First-principles data

HSE12 run on Pb8Se3Te2S3 (P2/m) finished: median ħω of optical transitions = 3.136 eV
vdW-DF-C09 run on Hf1 N5 Ti5 (C2/m, no. 12), substitutional Nb impurity at the Hf site, 1 in every 4 substituted (remark: doubtful: it includes the strain energy of another functional's geometry) finished: substitution energy E_sub = 1.23 eV
DFT (r2SCAN) run on Ni4 Sm1 Sn2 (I4/mcm, no. 140) finished: total magnetic moment per atom = 0.83 μB/atom
optB88-vdW run on zinc(II) selenide(11-20) surface (R3m, no. 160), thickness t = 6.0 Å (remark: doubtful: it includes the strain energy of another functional's geometry) finished: surface energy γ = 0.57 J/m²; vs lab value: ZnSe (F-43m): surface energy = 0.6 J/m² ((110) face, fracture energy, fracture experiments)
DFT (r2SCAN) run on Sc3Pt2Al (Immm), (100) surface, 3.5 Å film finished: average nearest-neighbor distance ⟨dNN⟩ = 2.605 angstrom, film thickness measured between the outermost atomic centers = 3.726 angstrom, shortest interatomic distance d_min = 2.513 angstrom
DFT (r2SCAN) run on MgLaAgSi2 (I-4m2), neutral Si-on-Mg antisite, 25-atom cell finished: density of states within about 0.4 eV of the Fermi energy = 0.394 states/eV per atom
PET-OMat-S (machine-learned potential) run on Ga4 N1 P2 Sb1 (Cm, no. 8) finished: mean atomic volume = 20.5 Å³ per atom
DFT (r2SCAN) run on ordered In0.6Ga0.4As0.4Sb0.6 (R3m, no. 160), substitutional Te impurity at the As site (next to 4 In), 1 in every 8 substituted (remark: doubtful: two programs disagree under PBEsol) finished: lattice parameter c = 53.93 angstrom
DFT (r2SCAN) run on Ag1 Cl6 Na2 Sb1 (R3, no. 146), substitutional Mn impurity at the Ag site, 1 in every 4 substituted finished: substitution energy E_sub = -0.35 eV
hybrid DFT (HSE06) run on Bi1 Ga1 O3(010) surface (Pmc21, no. 26), thickness t = 5.9 Å finished: surface energy γ = 0.99 J/m²
DFT-PBEsol run on K3 Nb1 Se2 Te2(110) surface (Fmm2, no. 42), thickness t = 8.1 Å finished: CBM depth below vacuum = 3.66 eV
DFT (r2SCAN) run on ordered Mg0.25Hg0.5Zn0.25S (P3m1, no. 156), substitutional Cu impurity at the Hg site (site 2 of 2), 1 in every 8 substituted finished: lattice parameter along the a axis = 3.996 angstrom, lattice parameter c = 13.23 angstrom, ⟨dNN⟩ (dopant site, 4-fold coordination) = 2.294 angstrom, change in cell volume per atom = -2.801 %
DFT (r2SCAN) run on Hf3TaFe4 (P4/mmm), (110) surface, 8.7 Å film finished: total magnetic moment per atom = 0.43 μB/atom
DFT (r2SCAN) run on ScMnRh2 (Fm-3m), (110) surface, 6.5 Å film finished: theoretical bandgap = 0.00 eV
DFT (r2SCAN) run on K2HZnSbS4 (P-1), Sr substituting for K (9-fold site), 1 in 8 finished: lattice parameter along the a axis = 7.092 angstrom, b-axis length = 7.245 angstrom, lattice parameter c = 8.660 angstrom, ⟨dNN⟩ (dopant site, 9-fold coordination) = 3.267 angstrom, change in cell volume per atom = -2.500 %
hybrid DFT (HSE06) run on B1 Rh6 Ti2(111) surface (Fm-3m, no. 225), thickness t = 13.5 Å finished: theoretical bandgap = 0.00 eV
DFT (r2SCAN) run on C1 Pd2 V2(10-11) surface (R-3m, no. 166), thickness t = 4.9 Å finished: work function = 4.30 eV
DFT-PBEsol run on Ag1 Cs1 F3 (C2/m, no. 12), substitutional Ni impurity at the Ag site, 1 in every 6 substituted finished: lattice parameter along the a axis = 8.837 angstrom, b-axis length = 8.801 angstrom, lattice parameter c = 4.339 angstrom, ⟨dNN⟩ (dopant site, 6-fold coordination) = 1.859 angstrom, change in cell volume per atom = -2.302 %
OFR2 run on Sc1 Ti2 Zn6 (P6/mmm, no. 191) (remark: doubtful: it includes the strain energy of another functional's geometry) finished: formation energy from the elements = -0.25 eV/atom
MEAM (force field) run on Co3 Fe2 Mn2 (I4/mmm, no. 139) finished: lowest zone-center optical phonon frequency (negative if imaginary) = 119.0 cm-1
DFT-PBEsol run on Hf1 S4 Sr2 (Pbam, no. 55), substitutional Te impurity at the S site (next to 2 Hf), 1 in every 16 substituted finished: substitution energy E_sub = 1.19 eV
hybrid DFT (HSE06) run on D024 ZrPt3 (P63/mmc, no. 194) finished: theoretical bandgap = 0.00 eV
DFT-PBEsol run on Ga4 Tb1 Ti2(101) surface (I4/mmm, no. 139), thickness t = 4.2 Å finished: surface energy γ = 1.53 J/m²
PET-OMAD-S (machine-learned potential) run on ordered K0.5Rb0.5CdIrCl6 (C2, no. 5) finished: polycrystalline shear modulus in the Voigt-Reuss-Hill approximation = 7.01 GPa, aggregate Young's modulus Y (VRH) = 18.60 GPa, maximum zone-centre phonon frequency ω_max of the modelled cell = 328.4 cm-1, mixing energy relative to RbCdIrCl6 and KCdIrCl6 in the P312 structure = 0.957 meV/atom, Poisson's ratio (Voigt–Reuss–Hill average) = 0.326, polycrystalline P-wave velocity = 2.686 km s⁻¹
DFT-PBEsol run on ordered Hg0.2Zn0.8S0.2Se0.8 (F222, no. 22) finished: mean atomic volume = 22.9 Å³ per atom
HSE06+D3(BJ) run on Nb1 S7 Se1 W3 (Cm, no. 8), substitutional Cl impurity at the S site (site 4 of 7), 1 in every 14 substituted finished: density of states within about 0.4 eV of the Fermi energy = 0.139 states/eV per atom
rev-vdW-DF2 run on 1T-PtS2 (P-3m1), Ta substituting for Pt, 1 in 9 (remark: doubtful: the moment doesn't fit the electron count, so bands are partly filled on this k-mesh) finished: theoretical widest DOS gap near the Fermi level EF = 0.390 eV, theoretical HOMO-LUMO energy gap ΔEHL = 0.000 eV; vs lab value: undoped PtS2 (P-3m1): band gap = 0.95 eV (layer-type structure)
r2SCAN+rVV10 run on Fe1 Sb1 V1(10-10) surface (P63/mmc, no. 194), thickness t = 11.3 Å finished: total magnetic moment per atom = 0.99 μB/atom
DFT-PBEsol run on cobalt disulfide (Pa-3, no. 205), neutral Co on the S site, simulation box of 24 atoms finished: density of states within about 0.4 eV of the Fermi energy = 0.657 states/eV per atom, spin polarization near the Fermi level = 9.94 %, total spin moment per cell = 5.67 μB, largest atomic spin magnetic moment = 1.404 μB
SevenNet-0 (machine-learned potential) run on NaAlSn2O6 (R3) finished: polycrystalline shear modulus in the Voigt-Reuss-Hill approximation = 70.82 GPa, aggregate Young's modulus Y (VRH) = 182.2 GPa, single-crystal elastic constant C11 = 247.8 GPa, single-crystal elastic constant C12 = 112.7 GPa, single-crystal elastic constant C13 = 84.61 GPa, single-crystal elastic constant C33 = 227.2 GPa
DD-r2SCANH run on As1 Cl1 Se1 (P3m1, no. 156) finished: theoretical bandgap = 1.56 eV
GFN1-xTB (tight binding) run on ordered Ga0.5Al0.25In0.25P0.75As0.25 (Cm, no. 8) finished: bulk modulus K = 70 GPa